KBaLaSiO5 (#46); r2SCAN meta-GGA; elastic shear modulus: 44 GPa; modulus of elasticity: 114 GPa
Na2Zr2In2N (#164); r2SCAN+rVV10; elastic shear modulus: 19 GPa; modulus of elasticity: 51 GPa
La2Cu2Pb (#65); r2SCAN meta-GGA; elastic shear modulus: 22 GPa; modulus of elasticity: 58 GPa
La2SiO4Se (#57); r2SCAN+rVV10; elastic shear modulus: 51 GPa; modulus of elasticity: 134 GPa
Zr2Ti3N6 (#2); r2SCAN meta-GGA; elastic shear modulus: 154 GPa; modulus of elasticity: 379 GPa
LaInSb (#129); r2SCAN+rVV10; elastic shear modulus: 22 GPa; modulus of elasticity: 58 GPa
CsRh4GeSiAs (#47); GGA-PBEsol; elastic shear modulus: 35 GPa; modulus of elasticity: 89 GPa
CaY4Sb4Te (#139); GGA-PBEsol; elastic shear modulus: 35 GPa; modulus of elasticity: 88 GPa
Na6LiAl3Ge2O12 (#7); r2SCAN meta-GGA; elastic shear modulus: 37 GPa; modulus of elasticity: 96 GPa
Zn2InGaAs2Te2 (Pm); r2SCAN+rVV10; elastic shear modulus: 30 GPa; modulus of elasticity: 77 GPa
Cu2NiMn3O8 (P4332); r2SCAN+U; elastic shear modulus: 63 GPa; modulus of elasticity: 169 GPa
MnTiO4 (#65); r2SCAN+U; elastic shear modulus: 124 GPa; modulus of elasticity: 318 GPa
Zr4MoGe3 (I4/mcm); r2SCAN meta-GGA; elastic shear modulus: 75 GPa; modulus of elasticity: 193 GPa
Ca3(PO4)2 (#166); r2SCAN meta-GGA; elastic shear modulus: 49 GPa; modulus of elasticity: 129 GPa [lab value: Ca3(PO4)2 (hexagonal, R3c): Young's modulus 100 GPa (ceramic)]
SrSmMnO4 (#107); r2SCAN+U; elastic shear modulus: 76 GPa; modulus of elasticity: 196 GPa
TaPd2Cu (#59); r2SCAN meta-GGA; elastic shear modulus: 74 GPa; modulus of elasticity: 198 GPa